| compound | space group | functional | remark | formation energy [eV atom⁻¹] |
|---|---|---|---|---|
| Y3Sc3AsS5 | #8 | HSE06 | - | -2.04 |
| IrCo | #221 | revTPSS | not the ground state; doubtful: it includes the strain energy of another functional's geometry | 0.28 |